## PdNiGeSi [P21/m], (010) surface, 3.4 Å film
DFT-r2SCAN results
near-Fermi-level density of states (DOS, window half-width ≈ 0.2 eV): 0.431 states/eV per atom

## (100) HfTaNbC3 surface [Imm2], 9.5 Å slab
DFT-PBEsol results
near-Fermi-level density of states (DOS, window half-width ≈ 0.2 eV): 0.333 states/eV per atom

## RhPt [P4/mmm], (110) surface, 5.8 Å film
revPBE results
near-Fermi-level density of states (DOS, window half-width ≈ 0.2 eV): 1.836 states/eV per atom

## Fe2Mn [I4/mmm]
DFT-PBEsol results
remark: doubtful
near-Fermi-level density of states (DOS, window half-width ≈ 0.2 eV): 1.143 states/eV per atom
average Fermi velocity: 3.231 10⁵ m/s
DOS spin polarization near E_F: -10.56 %
largest on-site spin moment: 1.497 μB

## (10-10) Ti2HfCN2 surface [P-3m1], 8.0 Å slab
optB88-vdW results
near-Fermi-level density of states (DOS, window half-width ≈ 0.2 eV): 0.413 states/eV per atom

## Cu6Zn [R-3m]
DFT-PBEsol results
near-Fermi-level density of states (DOS, window half-width ≈ 0.2 eV): 0.281 states/eV per atom

## TaTiRu2 [P4/mmm]
DFT-r2SCAN results
near-Fermi-level density of states (DOS, window half-width ≈ 0.2 eV): 0.749 states/eV per atom
average Fermi velocity: 3.096 10⁵ m/s

## (10-10) hafnium nitride surface [P6_3/mmc], 8.1 Å slab
DFT-r2SCAN results
near-Fermi-level density of states (DOS, window half-width ≈ 0.2 eV): 0.290 states/eV per atom